compound; method; remark; bond cleavage energy at 0 K [eV]
cleavage of the SiF2Br–H bond in gas-phase SiHF2Br; CCSD(T)//ωB97X-D3(BJ); not checked against measurements; 4.10